{"compound": "gas-phase abstraction Cu(P(CH3)3)(acac) + O → Cu(CH3C(O)CHC(CH2)O)(P(CH3)3) + OH", "system": "acac: acetylacetonate", "method": "ωB97X-D3(BJ)", "C–H bond distance (reacting bond, first reactant) [Å]": 1.10, "MBO of the reacting C–H bond in reactant 1": 0.96, "net charge on the Cu atom in reactant 1 by Hirshfeld partitioning [e]": 0.29, "Hirshfeld atomic charge of the carbon at the reaction centre in the first reactant [e]": -0.12}